Computed values

[DFT-r2SCAN] Pd2As3Se (space group P21): total magnetic moment per atom = 0.00 μB/atom
[r2SCAN+rVV10] La2TiTeS4 (space group Pnma): total magnetic moment per atom = 0.00 μB/atom
[r2SCAN+rVV10] HfAsTe (space group Immm): total magnetic moment per atom = 0.00 μB/atom
[DFT-r2SCAN] NiAs-type RhTe: total magnetic moment per atom = 0.00 μB/atom
[DFT-r2SCAN] Pb3Mg4TiO12 (space group R3): total magnetic moment per atom = 0.00 μB/atom
[r2SCAN+U] Sr8Mn8O21 (space group Pmm2): total magnetic moment per atom = 0.00 μB/atom
[DFT-r2SCAN] Zr2Ga3Sb (space group Pmma): total magnetic moment per atom = 0.00 μB/atom
[DFT-r2SCAN] Li2HfTeO6 (space group R3): total magnetic moment per atom = 0.00 μB/atom